Simulation summary

crystal; case; method; remark; effective CN of P; average bond length lav of P [Å]; effective CN of O; average bond length lav of O [Å]
tetragonal (P42/nmc) Hf0.5Zr0.5O2 with Sc on 6.25% of the cation sites and P on 6.25% of the cation sites; stress-free, one quasi-random Hf14Zr14Sc2P2O64 cell; r²SCAN+rVV10; the tetragonal cell is distorted, and is tetragonal only on average; 4.0; 1.560; 3.0; 2.056